amorphous InGaZnO₄ (a-InGaZnO₄), O atom (neighbours Ga at 1.88 Å (which has 3 O), Zn at 2.00 Å (4 O), Zn at 2.07 Å (4 O), In at 2.29 Å (6 O); 2.72 Å from the defect) at an O vacancy (charge +1; the missing O was bonded to 1 In, 1 Ga and 2 Zn; nearest metals Ga at 1.9 Å, Zn at 2.3 Å, In at 2.4 Å, Zn at 2.4 Å and In at 3.6 Å) by HSE06 on r2SCAN geometries (remark: a learned potential made the glass; it may ionize in a larger cell; this form is never the stable one in HSE06) → net s spin on the atom (in its PAW sphere) 0.011 electrons, net p spin on the atom (in its PAW sphere) 0.057 electrons
rearranged form of amorphous SiO2 with OH, after replacing 4.1 OH per nm² by Cl, reaction OH(surface) + HCl(g) → Cl(surface) + H2O(g), 1.45 nm² cell by RPBE//r2SCAN+rVV10 (remark: not checked against measurements; a rebuilt layer, which a real surface needn't reach; one patch of a glass that a learned potential made) → mean reaction energy (from zero up to this coverage) 0.21 eV, mean reaction energy (from 2.8 per nm² up to this coverage) 0.32 eV
RuH(PF₂)₂(PF₃)₂* dissociation into RuH(PF₂)₂(PF₃)* and PF₃* on Ru(0001) by rev-vdW-DF2 (remark: this method puts whole depositions too far uphill; a bond is so stretched that an adsorbate may be little more than its pieces) → reaction energy (each species adsorbed separately) -0.39 eV
Mo(CO)₂(NO)* dissociation into Mo(CO)(NO)* and CO* on Mo(111) by optB88-vdW//rev-vdW-DF2 (remark: the same calculation in rev-vdW-DF2 missed its lab check; further bonds break past the saddle) → activation barrier from the adsorbed reactant 0.05 eV
a free-standing (111) film of 5 cation layers cut from monoclinic (P21/c) HfO2, with 1 × (3 O replaced by 2 N) on each face per 49 Å² cell by PBEsol on r2SCAN+rVV10 geometries (remark: not checked against measurements) → surface energy (mean of both faces, relative to the crystal and free NH3 and H2O at 0 K) 3.02 J/m², energy relative to the bulk monoclinic (P21/c) phase and free NH3 and H2O at 0 K 915.1 meV per cation, energy change from the bare film (per 3 O replaced by 2 N, taking up NH3 and giving off H2O, negative if favorable) 4.901 eV, magnitude of the difference between its faces' vacuum levels 0.00 eV